PBEsol run on ordered Zr₀.₇₅Ti₀.₂₅O₂ (space group Cmmm) finished: calculated smallest direct gap = 2.713 eV
r2SCAN run on ordered LiVSe₁.₅S₀.₅ (space group P3m1) finished: elastic constant C33 = 123.4 GPa, elastic constant C44 = 44.06 GPa, Poisson's ratio (Hill average) = 0.211, longitudinal speed of sound in a polycrystal = 5.395 km/s, transverse speed of sound in a polycrystal = 3.266 km/s, elastic Debye temperature = 423.0 K
rVV10 run on ZnMoO4 (space group C2/c) finished: lowest optical phonon at the zone centre (negative if imaginary) = 63.81 cm⁻¹
optPBE-vdW run on ZrMn₆GaSi₅ (space group P6̄m2) finished: density of states within about 0.4 eV of the Fermi level = 0.734 states/eV per atom, spin polarisation near the Fermi level = 27.94 %, largest spin moment on one atom = 1.765 μB
r2SCAN+rVV10 run on Ru4Au5 (space group I4/mmm) finished: volume = 15.6 Å³/atom
r2SCAN+SOC run on Zr₄Ti₄CuAg₃ (space group I4mm) finished: volume = 18.7 Å³/atom
PBEsol run on MnAl₂Ge (space group Cmcm), magnetic ordering: ferromagnetic finished: magnetic moment = 0.09 μB/atom
PET-MAD-S 1.6 (machine-learned potential) run on K₂AcBiSe₄ (space group P2/m) (remark: without LO-TO splitting) finished: highest zone-center phonon = 153 cm-1
PBEsol run on Ba₃Al₂GeSi (space group Imm2) finished: volume = 30.7 Å³/atom
HSE06 run on Pd₅Cu₂Sb (space group I4/mmm) (remark: doubtful: it includes the strain energy of another functional's geometry) finished: formation energy = -0.41 eV/atom
r2SCAN run on zinc-blende InSb (space group F4̄3m), +1.6% isotropic strain within the (110) plane finished: energy relative to the unstrained cell = 4.596 meV/atom, mean in-plane stress, positive in tension = 1.309 GPa
HSEsol run on Cu₂Pt (space group P3̄m1) finished: density of states within about 0.2 eV of the Fermi level = 0.252 states/eV per atom, mean Fermi velocity = 11.30 10⁵ m/s
rVV10 run on VWS₂Se₂ (space group P3̄m1) finished: density of states within about 0.4 eV of the Fermi level = 0.270 states/eV per atom, spin polarisation near the Fermi level = -33.65 %, shear modulus (Hill average) = 30.48 GPa, Young's modulus (Hill average) = 76.55 GPa, elastic constant C11 = 175.2 GPa, elastic constant C12 = 46.87 GPa
PET-OMAD-S (machine-learned potential) run on Al₅NP₂As₂ (space group R3m) finished: formation energy = -0.47 eV/atom
r2SCAN run on Sc₂RuAu (space group P4/mmm) finished: density = 9.034 g/cm³, mean distance to the nearest neighbour = 2.817 Å
vdW-DF3-opt2 run on La₆SiPb₂ (space group Amm2) finished: density of states within about 0.2 eV of the Fermi level = 0.980 states/eV per atom